We ran r2SCAN+rVV10//rev-vdW-DF2 on CH3CCH* → CH2CCH* + H* on Rh(100) (remark: not checked against measurements) and found that its reaction energy with each species adsorbed separately is -0.07 eV.